Simulation summary

half-Heusler NiZnSb | r²SCAN | magnetization M: 0.00 μB per atom
Cs3Pd4Sn2 [Fmm2] | r²SCAN+rVV10 (remark: the magnetic order is undecided) | magnetization M: 0.07 μB per atom
Ni2InRuO6 [R3] | r²SCAN | magnetization M: 0.10 μB per atom
Sr4AgAsSeS2 [P6_3/mmc] | HSE | magnetization M: 0.00 μB per atom
TlPO2F2 [Cmcm] | r²SCAN+rVV10 | magnetization M: 0.00 μB per atom
TiS2 [Pnma] | r²SCAN+rVV10 | magnetization M: 0.00 μB per atom
Ta6RhS2 [I4/mmm] | rev-vdW-DF2 | magnetization M: 0.00 μB per atom
Li2Mg2SiTeS4 [Imm2] | r²SCAN | magnetization M: 0.00 μB per atom